- Mg$_{2}$Ag$_{4}$Si$_{2}$SeS$_{7}$ [No. 6]: HSEsol calculated E$_{g}$ 2.40 eV